{"formula": "amorphous InGaZnO₄", "case": "In atom (bonded to 5 O; 3.36 Å from the defect) at interstitial H (charge +1; as a hydroxyl; nearest metals Ga at 2.3 Å, Zn at 2.5 Å, Zn at 2.5 Å, In at 2.6 Å and Zn at 2.7 Å)", "xc": "LAK on r2SCAN geometries", "remark": "such values missed their lab check, which had only other elements; a learned potential made the glass", "quadrupole coupling C_Q of ¹¹⁵In [MHz]": 229}